Computed values

[r2SCAN+U] trigonal V2Sc4O9 (P-3c1): magnetic moment = 0.00 μB per atom
[r2SCAN] tetragonal Mg12La (I4/mmm): magnetic moment = 0.00 μB per atom
[r2SCAN] In12OsV3O28 (Imm2): magnetic moment = 0.00 μB per atom
[r2SCAN] monoclinic WHfO4 (P2/c): magnetic moment = 0.00 μB per atom
[r2SCAN] monoclinic Ni5P (C2/m): magnetic moment = 0.07 μB per atom
[r2SCAN+rVV10] tetragonal InAgSiSe4 (I-4): magnetic moment = 0.00 μB per atom
[r2SCAN+rVV10] monoclinic ZnHg2Te3 (Cc): magnetic moment = 0.00 μB per atom
[r2SCAN+rVV10] orthorhombic Bi2In2Cs3 (Immm) (remark: the magnetic order is undecided): magnetic moment = 0.05 μB per atom
[r2SCAN] tetragonal NiLaSb2 (P4/nmm): magnetic moment = 0.00 μB per atom
[r2SCAN] orthorhombic Ni5Zr3 (Cmcm): magnetic moment = 0.00 μB per atom
[HSE06] orthorhombic strontium orthosilicate (Pnma): magnetic moment = 0.00 μB per atom
[r2SCAN+rVV10] Rb2RuONBr5 (Pnma): magnetic moment = 0.00 μB per atom
[HSE06] monoclinic Bi2Te2O7 (C2/m): magnetic moment = 0.00 μB per atom
[r2SCAN] rhombohedral GaSm2Te (R-3m) (remark: 4f moments left out): magnetic moment = 0.00 μB per atom
[r2SCAN] hexagonal TaHfSc2N4 (P-6m2) (remark: the magnetic order is undecided): magnetic moment = 0.06 μB per atom
[r2SCAN+rVV10] orthorhombic Zn2Cu3La2 (Cmcm): magnetic moment = 0.00 μB per atom
[r2SCAN] monoclinic Fe7Mn6 (Cm): magnetic moment = 0.00 μB per atom
[r2SCAN] trigonal GaMn3V2 (P-3m1): magnetic moment = 0.73 μB per atom
[r2SCAN+D4] Zr5As2Te4 (R-3m): magnetic moment = 0.00 μB per atom
[r2SCAN+rVV10] cubic NbTl3Te4 (I-43m): magnetic moment = 0.00 μB per atom
[r2SCAN] MgSc2Si2O8 (P21/c): magnetic moment = 0.00 μB per atom
[r2SCAN] hexagonal La4S3I (P6_3/mmc): magnetic moment = 0.00 μB per atom
[r2SCAN+rVV10] Rh7VSe36Cl24 (P1) (remark: the magnetic order is undecided): magnetic moment = 0.03 μB per atom
[r2SCAN] Nb5Co (Cmmm): magnetic moment = 0.00 μB per atom